formula & symmetry & method & result \\
\hline
calcium tantalum nitride Ca$_2$TaN$_3$ & C2/m, no. 12 & GGA-PBE & energy of formation -1.22 eV per atom \\
lithium silver oxide LiAg$_3$O$_2$ & Ibam, no. 72 & r²SCAN & net moment 0.00 μB per atom \\
LaRh2In3 & P6/mmm & r²SCAN & volume 21.7 Å³ per atom \\
lithium copper titanium selenide LiCu$_3$TiSe$_4$ & P$\bar{4}$3m, no. 215 & GGA-PBE & energy of formation -0.72 eV per atom \\